According to r²SCAN+rVV10, a neutral Bi vacancy in Bi3Sb (R3m) (Bi-rich) has a defect formation energy of 1.62 eV.
According to r2SCAN, Pd48AlP15 (Cm) has a net moment of 0.00 μB per atom.
According to G0W0@r²SCAN (with r²SCAN's spin-orbit coupling added), Ca6SnO8 (Fm-3m) has a calculated least direct gap by G0W0 with spin-orbit coupling of 5.68 eV and a calculated excess of the least direct gap over the band gap by G0W0 with spin-orbit coupling of 0.00 eV.
According to r2SCAN, the rhombohedral Re₄As₆Se₃ (011̄2) surface (#160) has an adsorption energy of H by r2SCAN of -0.32 eV.
At the r²SCAN+rVV10 level, stannite Cu2HgSiTe4 (I-42m) shows a net moment of 0.00 μB per atom.
At the r2SCAN level, hexagonal CaPdIn (#189) shows a density of 6.42 g/cm³, an energy above competing phases of 23 meV/atom, a cohesive energy of 3.61 eV/atom and a states at Fermi level of 0.59 per eV per atom.
At the r2SCAN level, Ta3Al (Cmcm) shows an elongation of the equilibrium shape of 1.07, a flatness of the equilibrium shape of 1.009, a share of the equilibrium shape on its main form of face of 30 %, a mean surface energy of the equilibrium shape of 2.51 J/m², a formation energy of a 5 nm particle of 0.151 eV per atom and a sphericity of the equilibrium shape of 0.95.
According to the study of a defect (r²SCAN, against HSE06's band edges), interstitial F in LuAlO3 (Pnma) has a defect's formation energy in mid-gap, under the growth that favours it of 3.70 eV and a mid-gap cost of interstitial F from its element of 0.36 eV.